DFT results

Calculations on amorphous Mo36Si54O10 (melt-quenched) with DFT-PBEsol (remark: its elements have begun to separate, so it may depend on the cell's size; a learned potential made the glass) yield a representative O-to-nearest-O distance of 2.49 Å, a typical separation between each O atom and its closest Mo atom of 2.94 Å, a typical separation between each O atom and its closest Si atom of 1.66 Å, a representative Mo-to-nearest-Mo distance of 2.82 Å, a typical separation between each Mo atom and its closest Si atom of 2.45 Å and a representative Si-to-nearest-Si distance of 2.48 Å.